Task: estimate the r²SCAN result for a Ga atom (bonded to 4 O; 3.61 Å from the defect) at an O vacancy holding one H (charge -1; as H on metal; the missing O was bonded to 3 In and 1 Zn; nearest metals In at 1.7 Å, Zn at 2.0 Å, In at 2.5 Å, In at 2.7 Å and In at 2.8 Å) in InGaZnO4 (amorphous, low density, 5.53 g/cm³) (remark: such values missed their lab check; a learned potential made the glass; it may ionize in a larger cell; metals trap two of the electrons, and in HSE06 such forms are almost never as stable as charge +1).
Answer: ⁷¹Ga quadrupole coupling C_Q (eQV_zz/h) 13.4 MHz and electric-field-gradient (EFG) asymmetry η 0.81